Computed values

LDA (VWN) gives fluorite-type magnesium hydride (remark: doubtful: it includes the strain energy of another functional's geometry) an energy relative to the rutile phase of 90.00 meV atom⁻¹.